Simulation summary

(100) slab in vacuum with 7 cation layers cleaved from bulk rock-salt MgO (space group Fm-3m), p(3×3), clean surfaces, 1 Zn on Mg sites per 79 Å², dopants in the top cation layer by r2SCAN+rVV10 (remark: this method missed its lab check) -> E_seg (vs. film center, < 0 favorable) -0.156 eV per Zn